compound, space group, system, functional, E_vac − E_CBM [eV]
CrCs4Te4, No. 121, "(110)-oriented surface, 21.2 Å thick film", r2SCAN meta-GGA, 3.08